Si dangling bond (three C back-bonds) near the nitrided SiO2/4H-SiC(0001) and (000-1) interfaces, 0.7 Å into the 4H-SiC from interface 1, the Si face, (0001), of 4H-SiC against nitrided SiO2 by DFT-HSE06 (remark: one site in one model; this method failed its lab check) -> fixed-geometry +1 → 0 level above the valence-band edge of 4H-SiC 2.32 eV, reorganisation energy released in charge state 0 after vertical charge transition from +1 0.79 eV, fixed-geometry 0 → +1 level above the valence-band edge of 4H-SiC 0.60 eV, reorganisation energy released in charge state +1 after vertical charge transition from 0 0.93 eV, configuration-coordinate difference ΔQ between the +1 and 0 charge states 1.9 amu^½ Å